Computed values

r2SCAN+rVV10 run on Cs2LiAs in Cmcm finished: electron mass (along c) = 0.24 m_e, electron mass (along b) = 0.24 m_e, electron mass (along a) = 0.25 m_e
r2SCAN meta-GGA run on tetragonal VMnFe2 in P4/mmm finished: reflectance (450 nm) = 56 %, reflectance (550 nm) = 60 %, reflectance (633 nm) = 56 %, reflectance (650 nm) = 55 %